Calculated properties

According to r2SCAN+rVV10, a surface O atom (bonded to 2 Al, and to Mo of the adsorbate; 0.1 Å below the adsorbate-free surface's top heavy atom; one of 2 alike) beside the adsorbed product of the step O-H* + O-MoF5* → (O)2MoF4* + HF (earlier: MoF6 binds at O-H and loses F as HF) on hydroxylated α-Al2O3(0001), with 15.3 bridging OH per nm² (coverage 0.73 per nm²) (remark: the product may have lower forms) has a shortest O–Al bond of 1.86 angstrom, a longest O–Al bond length of 1.96 angstrom and a substrate–adsorbate bond distance d(O–Mo) of 1.85 angstrom.